Calculated properties

Compound  Symmetry  Theory  Static dielectric constant κ
Th(SO4)(TeO3)  P21/c  r²SCAN and r²SCAN+rVV10  12.2
CaNi2Fe(PO4)3  Imma  r²SCAN+U and PBEsol+U  10.5
CsSbO2  C2/c  r²SCAN  9.3
Mg6NiFeO8  Pmmm  r²SCAN+U and HSE06  10.5